{"formula": "HfO₂ (010) (Pbca)/Bi₂Te₂S (0001) heterojunction", "xc": "r2SCAN+rVV10 with HSE06 band edges", "valence-band edge of HfO₂ above that of Bi₂Te₂S [eV]": -2.83, "conduction-band edge of HfO₂ above that of Bi₂Te₂S [eV]": 2.94}
{"formula": "SrS (100)/PbS (100) heterojunction, coincidence cell 2", "xc": "r2SCAN+rVV10 with HSE06 band edges", "valence-band edge of SrS above that of PbS [eV]": -1.21, "conduction-band edge of SrS above that of PbS [eV]": 1.76}
{"formula": "ZnAl₂Se₄ (001)/SiO₂ (001) (P4₁2₁2) heterojunction, coincidence cell 2", "xc": "r2SCAN+rVV10 with HSE06 band edges", "valence-band edge of ZnAl₂Se₄ above that of SiO₂ [eV]": 3.55, "conduction-band edge of ZnAl₂Se₄ above that of SiO₂ [eV]": -0.773}
{"formula": "BP (110)/TaRuSb (110) heterojunction", "xc": "r2SCAN+rVV10 with HSE06 band edges", "valence-band edge of BP above that of TaRuSb [eV]": 0.196, "conduction-band edge of BP above that of TaRuSb [eV]": 0.899}
{"formula": "cubic CdSe (110)/MnTiO₃ (101̄4) heterojunction", "xc": "r2SCAN+rVV10 with HSE06 band edges", "valence-band edge of CdSe above that of MnTiO₃ [eV]": 0.513, "conduction-band edge of CdSe above that of MnTiO₃ [eV]": -1.45}
{"formula": "orthorhombic perovskite BaTiO₃ (100)/Cu₂CdSiTe₄ (001) heterojunction", "xc": "r2SCAN+rVV10 with HSE06 band edges", "valence-band edge of BaTiO₃ above that of Cu₂CdSiTe₄ [eV]": -2.85, "conduction-band edge of BaTiO₃ above that of Cu₂CdSiTe₄ [eV]": -0.477}
{"formula": "F-43m ZnSe(110) on P6322 SrTa4O11(11-20)", "xc": "r2SCAN+rVV10 with HSE06 band edges", "valence-band edge of ZnSe above that of SrTa₄O₁₁ [eV]": 2.01, "conduction-band edge of ZnSe above that of SrTa₄O₁₁ [eV]": -0.558}
{"formula": "MgTi₂O₅ (001)/Al₂TiO₅ (010) heterojunction", "xc": "r2SCAN+rVV10 with HSE06 band edges", "valence-band edge of MgTi₂O₅ above that of Al₂TiO₅ [eV]": 0.238, "conduction-band edge of MgTi₂O₅ above that of Al₂TiO₅ [eV]": -0.0335}
{"formula": "SrSe (100)/ScNbO₄ (010) heterojunction", "xc": "r2SCAN+rVV10 with HSE06 band edges", "valence-band edge of SrSe above that of ScNbO₄ [eV]": 2.97, "conduction-band edge of SrSe above that of ScNbO₄ [eV]": 0.769}
{"formula": "R3m MoS2(0001) on P3121 AlPO4(0001)", "xc": "r2SCAN+rVV10 with HSE06 band edges", "valence-band edge of MoS₂ above that of AlPO₄ [eV]": 2.65, "conduction-band edge of MoS₂ above that of AlPO₄ [eV]": -3.78}
{"formula": "SiC₂N₄ (110)/AlGaAs₂ (100) [zincblende (110)] heterojunction", "xc": "r2SCAN+rVV10 with HSE06 band edges", "valence-band edge of SiC₂N₄ above that of AlGaAs₂ [eV]": -1.78, "conduction-band edge of SiC₂N₄ above that of AlGaAs₂ [eV]": 2.03}
{"formula": "AgI (110)/CuInS₂ (110) heterojunction", "xc": "r2SCAN+rVV10 with HSE06 band edges", "valence-band edge of AgI above that of CuInS₂ [eV]": -0.486, "conduction-band edge of AgI above that of CuInS₂ [eV]": 0.602}
{"formula": "Ca₂Al₂O₅ (110)/MgS (100) heterojunction", "xc": "r2SCAN+rVV10 with HSE06 band edges", "valence-band edge of Ca₂Al₂O₅ above that of MgS [eV]": 0.717, "conduction-band edge of Ca₂Al₂O₅ above that of MgS [eV]": 2.17}
{"formula": "Bi₂Te₂S (0001)/rhombohedral Al₂O₃ (0001) heterojunction", "xc": "r2SCAN+rVV10 with HSE06 band edges", "valence-band edge of Bi₂Te₂S above that of Al₂O₃ [eV]": 1.74, "conduction-band edge of Bi₂Te₂S above that of Al₂O₃ [eV]": -6.22}
{"formula": "cubic ZnS (110)/AgGaS₂ (101) heterojunction", "xc": "r2SCAN+rVV10 with HSE06 band edges", "valence-band edge of ZnS above that of AgGaS₂ [eV]": -0.424, "conduction-band edge of ZnS above that of AgGaS₂ [eV]": 0.709}
{"formula": "R3m InSe(0001) on P4mm PbTiO3(100)", "xc": "r2SCAN+rVV10 with HSE06 band edges", "valence-band edge of InSe above that of PbTiO₃ [eV]": 0.458, "conduction-band edge of InSe above that of PbTiO₃ [eV]": -1.28}